Crystal & Symmetry & Case & Theory & Remark & Isotropic part of the ¹⁷O hyperfine tensor [MHz] & Oxygen-17 anisotropic hyperfine constant b, defined by A∥ = a + 2b [MHz] \\
\hline
alpha-quartz SiO2 & P3221 & F on O's site next to a vacancy of Si, charge -2, spin 1/2, about C1 symmetry, nucleus: O with 2 Si at 1.61 to 1.81 Å, part of the defect, 3.88 Å from the atom with the most spin & r2SCAN on HSE06 geometries & HSE06, which gave the structure, may spread the hole too far; in a test radical the isotropic part was over 25% off the all-electron value & 0.10 & -0.14 \\